| compound | system | functional | remark | result |
|---|---|---|---|---|
| amorphous gallium-zinc oxide (5:1 Ga:Zn) | Ga atom (bonded to 4 O; to 5 O without the defect; 2.34 Å from the defect) at an O vacancy (charge +2; the missing O was bonded to 4 Ga; nearest metals Ga at 2.0 Å, Ga at 2.1 Å, Ga at 2.3 Å, Ga at 2.4 Å and Ga at 3.6 Å) | r²SCAN | such values missed their lab check; a learned potential made the glass; the sign means little, as η is near 1 | C_Q (e²qQ/h) of ⁷¹Ga -9.4 MHz; EFG tensor asymmetry 0.95 |
| amorphous In-Ga-Zn oxide (In:Ga:Zn = 3:2:1) | Ga atom (bonded to 5 O; 3.83 Å from the defect) at interstitial H (charge +1; as a hydroxyl; nearest metals Ga at 2.2 Å, Ga at 2.4 Å, Zn at 2.5 Å, In at 3.0 Å and In at 3.0 Å) | LAK on r²SCAN geometries | such values missed their lab check; a learned potential made the glass | C_Q (e²qQ/h) of ⁷¹Ga -10.7 MHz |
| amorphous Ga-Zn oxide (Ga:Zn = 1:1) | Ga atom (bonded to 4 O; 3.46 Å from the defect) at interstitial H (charge +1; as a hydroxyl; nearest metals Ga at 2.3 Å, Zn at 2.4 Å, Zn at 2.5 Å, Ga at 2.7 Å and Ga at 2.8 Å) | HSE06 on r²SCAN geometries | such values missed their lab check; a learned potential made the glass | C_Q (e²qQ/h) of ⁷¹Ga 37.4 MHz |
| amorphous gallium-zinc oxide (2:1 Ga:Zn) | Ga atom (bonded to 5 O at 1.90 to 2.10 Å), defect-free quenched configuration #6 | LAK on r²SCAN geometries | such values missed their lab check; a learned potential made the glass | C_Q (e²qQ/h) of ⁷¹Ga -6.7 MHz |
| a-InGaZnO (In:Ga:Zn = 1:2:1) | Ga atom (bonded to 4 O; 3.75 Å from the defect) at an O vacancy (charge 0; the missing O was bonded to 2 Ga and 2 Zn; nearest metals Ga at 1.3 Å, Zn at 1.8 Å, Zn at 2.0 Å, Ga at 2.4 Å and Ga at 3.2 Å) | r²SCAN | such values missed their lab check; a learned potential made the glass; includes a lasting rearrangement of the glass | C_Q (e²qQ/h) of ⁷¹Ga 16.7 MHz; EFG tensor asymmetry 0.55 |
| a-InGaZnO4 model prepared by cooling at 3 K/ps | Ga atom (bonded to 4 O; 2.89 Å from the defect) at an O vacancy holding one H (charge -1; as H on metal; the missing O was bonded to 1 In, 1 Ga and 1 Zn; nearest metals Ga at 1.6 Å, In at 1.9 Å, Zn at 1.9 Å, Ga at 3.2 Å and In at 3.5 Å) | r²SCAN | such values missed their lab check; a learned potential made the glass; metals trap two of the electrons, and in HSE06 such forms are almost never as stable as charge +1; includes a lasting rearrangement of the glass | C_Q (e²qQ/h) of ⁷¹Ga 11.1 MHz; EFG tensor asymmetry 0.20 |
| amorphous In-Ga oxide (In:Ga = 1:5) | Ga atom (bonded to 4 O; 4.00 Å from the defect) at an O vacancy (charge +2; the missing O was bonded to 1 In and 2 Ga; nearest metals Ga at 2.1 Å, Ga at 2.3 Å, In at 2.4 Å, Ga at 3.1 Å and Ga at 3.2 Å) | LAK on r²SCAN geometries | such values missed their lab check; a learned potential made the glass; includes a lasting rearrangement of the glass | C_Q (e²qQ/h) of ⁷¹Ga -12.9 MHz |
| a-InGaZnO (In:Ga:Zn = 1:1:2) | Ga atom (bonded to 4 O; 3.61 Å from the defect) at an O vacancy holding one H (charge -1; as H on metal; the missing O was bonded to 1 In and 3 Zn; nearest metals Zn at 1.7 Å, In at 1.8 Å, Zn at 2.2 Å, Zn at 2.5 Å and Zn at 3.5 Å) | LAK on r²SCAN geometries | such values missed their lab check; a learned potential made the glass; it may ionize in a larger cell; metals trap two of the electrons, and in HSE06 such forms are almost never as stable as charge +1 | C_Q (e²qQ/h) of ⁷¹Ga -16.4 MHz |
| a-InGaZnO (In:Ga:Zn = 1:4:1) | Ga atom (with a share of the trapped electrons; neighbours O at 1.83, 1.88 and 1.94 Å; nearest metal Zn at 2.40 Å; 1.74 Å from the defect) at an O vacancy (charge 0; the missing O was bonded to 1 Ga and 2 Zn; nearest metals Zn at 1.5 Å, Ga at 1.7 Å, Zn at 1.9 Å, Ga at 3.2 Å and In at 3.6 Å) | r²SCAN | such values missed their lab check; a learned potential made the glass; includes a lasting rearrangement of the glass | C_Q (e²qQ/h) of ⁷¹Ga -19.8 MHz; EFG tensor asymmetry 0.86 |
| amorphous indium-gallium oxide (1:2 In:Ga) | Ga atom (bonded to 4 O; to 5 O without the defect; 2.29 Å from the defect) at an O vacancy holding one H (charge -1; as H on metal; the missing O was bonded to 1 In and 3 Ga; nearest metals Ga at 1.4 Å, Ga at 2.0 Å, Ga at 2.3 Å, In at 3.1 Å and Ga at 3.3 Å) | HSE06 on r²SCAN geometries | such values missed their lab check; a learned potential made the glass; metals trap two of the electrons, and in HSE06 such forms are almost never as stable as charge +1 | C_Q (e²qQ/h) of ⁷¹Ga 27.9 MHz |
| amorphous gallium-zinc oxide (1:2 Ga:Zn) | Ga atom (bonded to 4 O; 2.52 Å from the defect) at interstitial H (charge -1; as a hydroxyl; nearest metals Zn at 2.4 Å, Zn at 2.4 Å, Ga at 2.5 Å, Zn at 2.9 Å and Zn at 3.1 Å) | r²SCAN | such values missed their lab check; a learned potential made the glass; metals trap two of the electrons, and in HSE06 such forms are almost never as stable as charge +1; includes a lasting rearrangement of the glass | C_Q (e²qQ/h) of ⁷¹Ga -11.0 MHz; EFG tensor asymmetry 0.21 |
| amorphous In-Ga-Zn oxide (In:Ga:Zn = 2:3:1) | Ga atom (bonded to 5 O; 2.76 Å from the defect) at an O vacancy holding two H (charge +2; as one H on metal and a hydroxyl; the missing O was bonded to 1 In and 2 Ga; nearest metals Ga at 1.9 Å, In at 1.9 Å, Ga at 3.1 Å, Ga at 3.2 Å and Ga at 3.6 Å) | r²SCAN | such values missed their lab check; a learned potential made the glass; includes a lasting rearrangement of the glass | C_Q (e²qQ/h) of ⁷¹Ga -17.8 MHz; EFG tensor asymmetry 0.43 |
| amorphous Ga2O3 (a-Ga2O3) | Ga atom (bonded to 4 O at 1.82 to 1.87 Å) (the lower in coupling of 2 such), defect-free quenched configuration #5 | LAK on r²SCAN geometries | such values missed their lab check; a learned potential made the glass | C_Q (e²qQ/h) of ⁷¹Ga 7.6 MHz |
| amorphous In-Ga oxide (In:Ga = 2:1) | Ga atom (bonded to 5 O at 1.85 to 2.03 Å), defect-free, quenched sample 6 | r²SCAN with semicore states | such values missed their lab check; a learned potential made the glass | C_Q (e²qQ/h) of ⁷¹Ga 10.2 MHz |
| amorphous gallium-zinc oxide (1:5 Ga:Zn) | Ga atom (bonded to 4 O at 1.82 to 1.92 Å), defect-free quenched configuration #5 | LAK on r²SCAN geometries | such values missed their lab check; a learned potential made the glass | C_Q (e²qQ/h) of ⁷¹Ga -21.4 MHz |
| amorphous In-Ga oxide (In:Ga = 1:1) | Ga atom (bonded to 4 O; 2.82 Å from the defect) at interstitial H (charge +1; as a hydroxyl; nearest metals In at 2.5 Å, In at 2.6 Å, In at 2.7 Å, Ga at 2.8 Å and Ga at 2.8 Å) | LAK on r²SCAN geometries | such values missed their lab check; a learned potential made the glass; includes a lasting rearrangement of the glass | C_Q (e²qQ/h) of ⁷¹Ga 15.6 MHz |